DFT results

Formula, Symmetry, Theory, Remark, Energy of mixing from Sr2HfTiO6 and Sr2HfZrO6 in the P4/mbm structure [meV/atom]
Sr4Hf2ZrTiO12, P4/m, MACE-MPA-0 (machine-learned potential), doubtful: the cell and its end members may not have kept one structure, 6.976